Simulation summary

[PET-MAD-S 1.6 (machine-learned potential)] Rb₂O (P4₂/mnm) (remark: without LO-TO splitting): maximum zone-center phonon frequency (no LO-TO splitting) = 259 cm^-1
[DFT-r2SCAN] Al7P4As3 (R3m) (remark: without LO-TO splitting): maximum zone-center phonon frequency (no LO-TO splitting) = 473 cm^-1
[DFT-r2SCAN] Ba2Zn2SiPb (P-6m2), +0.75% shear strain between [1-100] and [11-20] (remark: without LO-TO splitting): maximum zone-center phonon frequency (no LO-TO splitting) = 218 cm^-1
[DFT-PBEsol] ordered Cd₀.₇₅Mg₀.₂₅S₀.₂₅Te₀.₇₅ (P3m1) (remark: without LO-TO splitting): maximum zone-center phonon frequency (no LO-TO splitting) = 280 cm^-1
[DFT-HSE06] ScAgGa (P-6m2), -0.75% uniaxial strain along [1-100] (remark: without LO-TO splitting): maximum zone-center phonon frequency (no LO-TO splitting) = 216 cm^-1
[BEEF-vdW] NbPt3 (Pm-3m), +0.5% biaxial strain in the (001) plane (remark: without LO-TO splitting): maximum zone-center phonon frequency (no LO-TO splitting) = 156 cm^-1
[Stillinger-Weber (force field)] ordered Cd₀.₂₅Hg₀.₅Zn₀.₂₅Te₀.₂₅S₀.₇₅ (Amm2) (remark: without LO-TO splitting): maximum zone-center phonon frequency (no LO-TO splitting) = 406 cm^-1
[DFT-r2SCAN] HfTiRuPtSb₂ (Cc) (remark: without LO-TO splitting): maximum zone-center phonon frequency (no LO-TO splitting) = 255 cm^-1